First-principles data

hydroxylated α-Al2O3(0001) surface with 15.3 bridging OH groups per nm², surface Al atom (bonded to 5 O; 1.4 Å below the adsorbate-free surface's top heavy atom) beside intact adsorbed AlMe, coverage 0.73 per nm² | PBEsol ΔSCF on r²SCAN+rVV10 geometries (remark: its lab check passed, but had no case like this; at best metastable, as a reacted form is lower; a bond of the surface opens) | ΔEB(Al 2p3/2) relative to the substrate line 0.40 eV